Simulation summary

crystal, system, functional, remark, result
rhombohedral (R3m) InGaZnO4 in which 6.25% of the Ga is replaced by Zr ([Zr] = 7.7×10²⁰ cm⁻³), "crystal with Ga and Zn in separate layers, periodic array of neutral dopants, at the undoped r2SCAN lattice, no spin-orbit coupling", r2SCAN, the same calculation in HSE06 missed its lab check, Burstein–Moss shift of the undoped host at the same electron concentration in the rigid-band approximation 1.005 eV; optical mass m_opt of the unperturbed host bands filled to the same electron concentration 0.391 mₑ; bare plasma energy for the same number of electrons in the rigid bands of the undoped host 1.64 eV
heavily doped InAs (F-43m) with 3.7% substitution of As by Se ([Se] = 6.6×10²⁰ cm⁻³), "periodic array of neutral dopants, at the undoped r2SCAN+rVV10 lattice, no spin-orbit coupling", TASK on r2SCAN geometries, the same calculation in HSE06 missed its lab check, Burstein–Moss shift of the undoped host at the same electron concentration in the rigid-band approximation 1.403 eV; optical mass m_opt of the unperturbed host bands filled to the same electron concentration 0.264 mₑ; bare plasma energy for the same number of electrons in the rigid bands of the undoped host 1.85 eV
GaN (space group P6_3mc) doped with 9.2×10²⁰ cm⁻³ of Mg replacing 2.08% of the Ga atoms, "periodic array of neutral dopants, at the undoped r2SCAN lattice, no spin-orbit coupling", r2SCAN, the same calculation in HSE06 missed its lab check, doping-induced increase in optical bandgap 0.247 eV; m*_opt (holes) 1.56 mₑ; bare plasma frequency ω_p 0.899 eV
InP (F-43m) with Se on 3.12% of the P sites (6.1×10²⁰ cm⁻³), "periodic array of neutral dopants, at the undoped r2SCAN+rVV10 lattice, no spin-orbit coupling", LAK on r2SCAN geometries, the same calculation in HSE06 missed its lab check; the sampled k-points may miss some valleys, "upward shift of the absorption onset energy (pristine host, same electron density, uniform neutralising background) 0.883 eV; m*_e,opt of the undoped host at matched carrier density with jellium compensation 0.292 mₑ; unscreened plasma energy E_p of the undoped host with an equal conduction-electron density on a uniform positive background 1.70 eV"